DFT results

r²SCAN predicts that Ca4SnSb (space group P4/mmm) has a real dielectric function ε1(633 nm) of 10 and an Im(ε) at 633 nm of 4.3.
r²SCAN gives Ca2Rh3Al9 (space group Cmcm) a real dielectric function ε1(633 nm) of 7.6 and an Im(ε) at 633 nm of 11.
r²SCAN predicts that LaIrZn (space group Pnma) has a real dielectric function ε1(633 nm) of 4.0 and an Im(ε) at 633 nm of 25.
r²SCAN predicts that Sr2ZnIn4Ga3 (space group P-4m2) has a real dielectric function ε1(633 nm) of -0.88 and an Im(ε) at 633 nm of 28.
r2SCAN+rVV10 gives SrLaY2Se4 (space group P2/m) a real dielectric function ε1(633 nm) of -1.9 and an Im(ε) at 633 nm of 2.5.
r²SCAN gives WRuP (space group Pnma) a real dielectric function ε1(633 nm) of 14 and an Im(ε) at 633 nm of 26.
r²SCAN gives ZrTiRh2 (space group Cmcm) a real dielectric function ε1(633 nm) of 3.9 and an Im(ε) at 633 nm of 23.
r²SCAN gives La2NiZnC (space group P4/mmm) a real dielectric function ε1(633 nm) of -3.5 and an Im(ε) at 633 nm of 15.
r²SCAN predicts that PdAu2Ga3 (space group Pmc2_1) has a real dielectric function ε1(633 nm) of -7.2 and an Im(ε) at 633 nm of 30.
r²SCAN gives Nb3NiC (space group Cmcm) a real dielectric function ε1(633 nm) of -3.0 and an Im(ε) at 633 nm of 24.
r²SCAN gives Zn5Al (space group Amm2) a real dielectric function ε1(633 nm) of -39 and an Im(ε) at 633 nm of 53.
r2SCAN+rVV10 gives In4Bi5 (space group C2/m) a real dielectric function ε1(633 nm) of -35 and an Im(ε) at 633 nm of 13.
r²SCAN predicts that LaAg2Al (space group P6_3/mmc) has a real dielectric function ε1(633 nm) of -3.1 and an Im(ε) at 633 nm of 15.
r²SCAN predicts that LaMg3Zn (space group P2_1/m) has a real dielectric function ε1(633 nm) of -13 and an Im(ε) at 633 nm of 21.
r²SCAN predicts that Y5SeS4 (space group C2/m) has a real dielectric function ε1(633 nm) of -7.2 and an Im(ε) at 633 nm of 2.4.
r²SCAN predicts that Zr2TaAl (space group Pmmm) has a real dielectric function ε1(633 nm) of 2.2 and an Im(ε) at 633 nm of 25.